DFT results

compound  symmetry  system  theory  remark  defect formation energy [eV]
ordered MoS0.5Se1.5  P-1  neutral Mo_i, 24-atom supercell, referenced to the pure elements  optB88-vdW  doubtful: it includes the strain energy of another functional's geometry  5.18
InGaAlP3  P3m1  neutral V_P (next to 3 Al and 1 Ga), 24-atom supercell, referenced to the pure elements  DFT (PBEsol)  doubtful  3.76
θ-Al2Cu  I4/mcm  neutral Al vacancy, 24-atom cell, Cu-rich  DFT (PBE)  -  1.08
TiTaSi4  F222  neutral Ti vacancy, 36-atom cell, from the pure elements  DFT (PBE)  doubtful: it includes the strain energy of another functional's geometry  3.80
rutile-type SiO2  -  neutral O_i, oxygen-rich, 48 atoms/cell  DFT (PBEsol)  -  5.41
Al6N5P  P3m1  neutral V_N (site 5 of 5), 36-atom supercell, referenced to the pure elements  revPBE  doubtful: it includes the strain energy of another functional's geometry  5.78
In3P2As  P3m1  neutral V_In (next to 4 P), 24-atom supercell, referenced to the pure elements  DFT (r2SCAN)  doubtful  4.57
Cd3HgZn2Se6  P3m1  neutral V_Cd (site 3 of 3), 36-atom supercell, referenced to the pure elements  DFT (PBE)  -  3.13